Simulation summary

| crystal | theory | shortest bond from adsorbate C to surface Ru [Å] | shortest bond from adsorbate O to surface Ru [Å] | shortest bond from adsorbate H to surface Ru [Å] | longest C-C bond length within the adsorbate [Å] | C-O bond length within the adsorbate [Å] | C-H bond length within the adsorbate [Å] |
|---|---|---|---|---|---|---|---|
| CHCHCH(O)CHCCC/Ru(10-11) | rev-vdW-DF2 | 2.03 | 2.07 | 1.92 | 1.52 | 1.47 | 1.17 |